Calculated properties

Calculations on BaPdZn2Ge (space group Imm2, No. 44) (at 2 GPa) with vdW-DF-cx yield a theoretical VBM–CBM gap of 0.00 eV.

Calculations on In7P2As4Sb (space group R3m, No. 160) with PBEsol yield an average volume per atom of 28.2 Å^3/atom.

With PBEsol, we obtain for TaRh (space group Cmcm, No. 63) an average volume per atom of 15.8 Å^3/atom.

With PBE0, we obtain for PtSe6Br2 (space group P-1, No. 2) a theoretical smallest direct gap of 2.634 eV.

Calculations on Al4ZrSiO10 (space group Amm2, No. 38) with PBEsol yield an orientationally averaged electronic relative permittivity εr,∞ of 3.454 and a directionally averaged long-wavelength refractive index of 1.859.

Calculations on Mg3Ru (space group P6_3/mmc, No. 194) with MACE-MPA-0 (machine-learned potential) yield a lowest zone-center optical phonon frequency (negative if imaginary) of 73.76 1/cm.

With r2SCAN, we obtain for MgCd2HgTe4 (space group Pm, No. 6) (at 4 GPa) (remark: without LO-TO splitting) a highest optical phonon frequency at Γ of 282 1/cm.

Calculations on fct FePt (in the unit cell of RuPt) with r2SCAN yield a theoretical VBM–CBM gap of 0.00 eV.